{"formula": "tetragonal Mg2IrAg", "sg": "No. 123", "xc": "r²SCAN+rVV10", "bulk elastic modulus [GPa]": 102}